Simulation summary

4H-carborundum [P6_3mc], B-vacancy pair (BSi–VC), 4H polytype, charge 0, Cs symmetry, local vibrational mode: the 2nd highest of 2, mostly of atoms other than the defect's B, in a phonon gap / r2SCAN / mode KE fraction on one C (1.65 Å from defect B) 0.31 / normalised kinetic energy distribution (KED) weight of the C atom contributing more to the mode out of 2 nearby 0.13 / fraction of the mode's kinetic energy on a nearby C atom (smaller contribution of 2 such atoms) 0.08 / squared amplitude of the normalised mass-weighted eigenvector on a C atom 1.64 Å from the defect B, larger of 2 such values 0.08 / proportion of the vibrational mode's kinetic energy localised on the boron of the defect 0.04 / mode KE fraction on one C at 1.64 Å from defect B (lower of 2 values) 0.03
wurtzite AlN [P63mc], B on Al's site next to Zr on Al's site, charge -1, Cs symmetry, local vibrational mode: the highest of 2, mainly a stretch of N-B / r2SCAN / proportion of the vibrational mode's kinetic energy localised on the boron of the defect 0.62 / fraction of the mode's kinetic energy on one N atom 1.44 Å from the defect B atom 0.34 / inclination to the c axis of the motion of the boron atom in the defect 9 deg
wurtzite GaN [P63mc], Mg on Ga's site next to interstitial Be, charge +1, Cs symmetry, local vibrational mode: the 7th highest of 8, mostly of atoms other than the defect's Be, in a phonon gap / r2SCAN / mode KE fraction on one Mg (2.26 Å from defect Be) 0.29 / largest single-atom fractional contribution to the kinetic energy of the mode among 5 nearby gallium atoms 0.10 / fractional contribution of a nearby gallium atom to the kinetic energy of the mode (2nd highest of 5 such contributions) 0.08 / fraction of the mode's kinetic energy on a nearby Ga atom (3rd largest contribution among 5 such atoms) 0.08 / fractional contribution of a nearby gallium atom to the kinetic energy of the mode (4th highest of 5 such contributions) 0.07 / fractional contribution of a nearby gallium atom to the kinetic energy of the mode (5th highest of 5 such contributions) 0.07
hexagonal lanthanum(III) oxide [P-3m1], N-Si pair (NO–SiLa), charge +2, at a 4-fold site of O, C1 symmetry, local vibrational mode: the 3rd highest of 5 / r2SCAN / fraction of the mode's kinetic energy on one O atom 1.68 Å from the defect Si atom 0.52 / fraction of the mode's kinetic energy on one O atom 1.65 Å from the defect Si atom 0.13 / fraction of the mode's kinetic energy on one O atom 1.66 Å from the defect Si atom 0.12 / proportion of the vibrational mode's kinetic energy localised on the nitrogen of the defect 0.10 / proportion of the vibrational mode's kinetic energy localised on the silicon of the defect 0.10 / fraction of the mode's kinetic energy on one O atom 1.53 Å from the defect N atom 0.02